Computed values

| Formula | Symmetry | Case | Theory | Result |
|---|---|---|---|---|
| Bi₂STe₂ | R3m, no. 160 | - | PET-OMAD-S+D3(BJ) (machine-learned potential) | formation energy -0.29 eV atom⁻¹ |
| ZnGeN₂ | R3m, no. 160 | -1% strain applied along the [0001] axis | PET-OMAD-S+D3(BJ) (machine-learned potential) | lowest q = 0 optical phonon frequency ν_opt (minus sign if imaginary) 118.0 cm-1 |